Simulation summary

The (100) surface of YRh2Ga2 [P4/nmm] (8.4 Å film) was studied in DFT-PBEsol, where its density of electronic states g(E) within roughly 0.2 eV on either side of the Fermi level equals 0.490 states/eV per atom. Within r²SCAN+rVV10, a sheet of TiSnSe2Te2 [P2/m] (2 layers) (remark: doubtful: the k-mesh, or the interpolation on it, may be too coarse) is found to have a density of electronic states g(E) within roughly 0.2 eV on either side of the Fermi level of 0.273 states/eV per atom. Bi_{Te} (site 1 of 2) in ordered Y2Si0.5Ge0.5Te [P2/m] (site fraction 1/8) was studied in PET-OMAD-S (machine-learned potential), where its substitutional energy equals 1.6 eV. Within DFT-r2SCAN, a (110)-oriented surface of Ti-V-Ru compound TiV2Ru [F-43m] (10.6 Å thick film) is found to have an avg. NN distance rNN of 2.532 angstrom, an extent of the slab's atomic coordinates along the surface normal of 8.643 angstrom and a shortest interatomic distance of 2.435 angstrom. V_{Ti}^{0} (site 3 of 4) in Ti-In-Bi compound Ti6InBi [Amm2] (periodic cell with 32 atoms) was studied in DFT-r2SCAN, where its avg. 1NN radial relaxation around the defect (+ outward, − inward) equals -0.012 angstrom and its max. displacement of host atoms equals 0.125 angstrom. the (010) NbHf3CN2 surface [Imm2] (6.8 Å thick film) was studied in DFT-PBEsol, where its theoretical VBM–CBM gap equals 0.0 eV. A (001) film of Mo-Ni compound MoNi2 (film thickness ca. 8 Å, {0001} surface in the underlying hexagonal setting, Pd substitution at the outermost Ni positions) was studied in GAM (remark: doubtful: the average over energy may be far from the value at the Fermi level itself, and can even change the other way), where its density of electronic states g(E) within roughly 0.2 eV on either side of the Fermi level equals 0.955 states/eV per atom. Within r²SCAN-L, Pb substituting for Nb (next to 3 C and 3 N) in Nb2MoCN2 [P3m1] (1 in 8) is found to have a density of electronic states g(E) within roughly 0.4 eV on either side of the Fermi level of 0.189 states/eV per atom.